Calculated properties

the gas-phase dissociative electron attachment e⁻ + GaCl2(OH) → GaCl(OH) + Cl⁻ / CCSD(T)//ωB97X-D3(BJ) (remark: not checked against measurements) / thermochemical onset at 0 K: 0.71 eV
the gas-phase dissociative ionization e⁻ + NMe2Pr → (CH3)2NCH2CH2⁺ (rearranged) + CH3 + 2 e⁻, parent molecule: N,N-dimethylpropylamine / ωB97M-V//ωB97X-D3(BJ) / thermochemical onset at 0 K: 8.44 eV
gas-phase ion-pair formation e⁻ + V(iPr)Cl3 → V(iPr)Cl2⁺ + Cl⁻ + e⁻ / r2SCAN-D4//ωB97X-D3(BJ) (remark: not checked against measurements) / thermochemical onset at 0 K: 7.82 eV
the gas-phase ion-pair formation e⁻ + InH3(PH3) → InH2(PH3)⁺ + H⁻ + e⁻ / CCSD(T)//ωB97X-D3(BJ) (remark: not checked against measurements) / thermochemical onset at 0 K: 8.22 eV